cubic SnPdCu$_2$ (Fm$\bar{3}$m)
functional: PBEsol
calculated density: 10.10 g/cm^3
nearest-neighbor distance averaged over all atoms: 2.659 angstrom
cell parameter a: 6.141 angstrom
average distance from the Pd site to its 8 nearest neighbors: 2.659 angstrom

rhombohedral TaNbLi$_2$Se$_6$ (R$\bar{3}$)
functional: PBEsol
calculated density: 6.023 g/cm^3
nearest-neighbor distance averaged over all atoms: 2.555 angstrom
cell parameter a: 6.499 angstrom
unit-cell parameter c: 17.22 angstrom
average distance from the Ta site to its 8 nearest neighbors: 2.685 angstrom

orthorhombic SnGeTe$_2$ (Imma)
functional: r2SCAN
calculated density: 6.284 g/cm^3
nearest-neighbor distance averaged over all atoms: 3.055 angstrom
cell parameter a: 8.733 angstrom
b: 12.36 angstrom
unit-cell parameter c: 8.746 angstrom

tetragonal Al$_2$PtRh (P4/mmm)
functional: PBEsol
calculated density: 10.64 g/cm^3
nearest-neighbor distance averaged over all atoms: 2.606 angstrom
cell parameter a: 3.091 angstrom
unit-cell parameter c: 5.750 angstrom
average distance from the Rh site to its 8 nearest neighbors: 2.596 angstrom